DFT results

HfZrO4 (space group Pc), N on O's site next to Ta on Hf's site, polar orthorhombic phase, Hf and Zr in alternate (001) planes, charge +2, on the O site with 2 Hf at 2.04 to 2.13 Å and 1 Zr at 2.17 Å by DFT (r2SCAN) (remark: such values missed their lab check, which had only other elements) => initial-state Zr 3d BE shift vs. pristine bulk (one atom, 2.8 Å from defect center) 0.29 eV, initial-state Hf 4f BE shift vs. pristine bulk (one atom, 3.1 Å from defect center) 0.14 eV, initial-state Zr 3d BE shift vs. pristine bulk (one atom, 3.4 Å from defect center) 0.23 eV
C-type Y₂O₃, pair made of an O monovacancy and N replacing O, charge +2, spin 1/2, about C1 symmetry, nucleus: O with 4 Y at 2.22 to 2.42 Å, 4.16 Å from the atom with the most spin by PBEsol on HSE06 geometries => isotropic hyperfine parameter a for ¹⁷O -3.19 MHz, ¹⁷O anisotropic hfi parameter (A∥ − a)/2 -4.20 MHz, nuclear quadrupole coupling constant of ¹⁷O -1.09 MHz, Voronoi spin population of the atom 0.027 electrons
tetragonal SrTiO₃, vanadium replacing Ti, charge 0, spin 1/2, about C1 symmetry, nucleus: O with 1 Ti at 1.89 Å, 1 V at 1.99 Å and 2 Sr at 2.68 to 2.74 Å, 1.99 Å from the atom with the most spin, mean of 2 alike by DD-PBE0 on HSE06 geometries (remark: some of the distortion may be the host's own) => isotropic hyperfine parameter a for ¹⁷O 2.90 MHz, ¹⁷O anisotropic hfi parameter (A∥ − a)/2 -2.73 MHz, nuclear quadrupole coupling constant of ¹⁷O -1.81 MHz, Voronoi spin population of the atom 0.015 electrons
β-Si₃N₄(0001) with 6.0 × 10^14 cm⁻² NH₂ and 6.0 × 10^14 cm⁻² NH, etch step (*N)SiF3 + ClF3(g) → *N(ClF2) + SiF4(g) (ClF3 breaking the last Si-N back bond; once the site has reacted with 2 HF), 1.50 nm² cell by r2SCAN+rVV10 (remark: not checked against measurements) => reaction energy from the separated reactants to the separated products -2.54 eV
GaF₃(01-12) surface at its five-coordinated site, top Ga atom (originally bonded to 5 F) carrying 1 CF3COO (the surface has 1 F fewer), 2.01 nm² cell by r2SCAN+rVV10 => Bader charge on Ga 2.23 e, sum of the Bader charges of the ligands -0.65 e, outward atomic displacement of Ga 0.19 angstrom, smallest bond length linking the gallium atom to the surface 1.87 angstrom, number of bonds still linking the Ga atom to the surface 5
CuAu-I ordered InGaAs2 (space group P-4m2), Sn on In's site next to a vacancy of In, an ordered alloy, in its lowest form at each charge by hybrid DFT (HSE06) (remark: the spin is unsure; it may have changed its form; not checked against measurements) => ε(0/-1) − E_VBM at +2% biaxial (001) strain 0.237 eV
amorphous In-Ga oxide (In:Ga = 1:5), O atom (bonded to 1 In and 2 Ga at 1.91 to 2.16 Å), defect-free, quenched sample 8 by DFT (r2SCAN) (remark: such values missed their lab check; a learned potential made the glass) => C_Q(¹⁷O) 5.33 MHz, η (EFG) 0.36
2×1-reconstructed (100) face of silicon with one hydrogen atom chemisorbed on every dimer atom, band of the rock of CH3 bonded to Al (the lower in wavenumber of 2 such; 2 modes per cell) at the reacting site after the step Si-H* + AlMe3 → Si-AlMe2* + CH4, 1.2 nm² cell by DFT (PBEsol) (remark: not checked against measurements; the product may have lower forms) => IR intensity per cell with the field normal to the surface 0.5 km/mol
Ru substituting for Al at the coincidence interface of Al-terminated θ-CuAl2(001) with two sheets of graphene, one solute atom per 1.08 nm², matched at 3:20 surface cells, rotated by 15°, graphene strained by 3.5% and -0.4% by RPBE+D4 (remark: the same calculation in r2SCAN missed its lab check; an idealized interface, with no sites tried inside the graphene; its dispersion energy is unsure; its electronic state is unsure) => change in Griffith work of interfacial separation per solute atom (Rice-Wang, negative if embrittling), solute on the CuAl₂ fracture surface -0.12 eV
alpha-Al₂O₃ (space group R-3c, No. 167), pair made of Ga replacing Al and C replacing Al, charge 0, spin 1/2, about C1 symmetry, nucleus: O with 4 Al at 1.84 to 1.97 Å, 2.56 Å from the atom with the most spin by hybrid DFT (HSE06) (remark: this charge is never the stable one) => isotropic hyperfine parameter a for ¹⁷O -7.79 MHz, ¹⁷O anisotropic hfi parameter (A∥ − a)/2 -2.97 MHz, nuclear quadrupole coupling constant of ¹⁷O 2.53 MHz, quadrupole asymmetry parameter 0.52, Voronoi spin population of the atom 0.019 electrons, PAW-sphere s spin population of the atom 0.001 electrons
Ga-on-As defect near the interface of Al₂O₃ on an As-terminated GaAs(001) substrate, 6.5 Å into the GaAs from interface 2, the lower As-terminated (001) face of GaAs against Al2O3, at a site bonded to 4 Ga by TASK (remark: one site in one model; one charge is only metastable; not converged with the cell's size; the same calculation in HSE06 missed its lab check) => ε(+1/0) − E_VBM, GaAs -0.15 eV
c-In₂O₃, pair made of a F interstitial defect and Mo replacing In, charge 0, spin 1, on the In site with 6 O at a mean 2.19 Å, about C1 symmetry, nucleus: In with 6 O at 2.17 to 2.22 Å, 3.39 Å from the atom with the most spin by PBEsol on HSE06 geometries => quadrupolar coupling constant CQ of ¹¹⁵In 159 MHz, Voronoi spin population of the atom 0.013 electrons